Calculated properties

compound & space group & system & method & remark & surface formation energy [J/m^2] \\
\hline
Sc$_{4}$Zr$_{2}$SiN$_{8}$ & C2/m & (0 0 1) facet & r2SCAN & - & 1.2 \\
RhAsSe & P213 & (111) surface & r²SCAN+rVV10 & may be polar & 1.7 \\
Zn$_{2}$ScTi$_{2}$TaO$_{10}$ & Pbcm & (0 0 1) facet & r2SCAN & - & 1.0 \\
AgMgIn2V3O12 & C2/c & (100) surface & PBEsol & - & 0.5 \\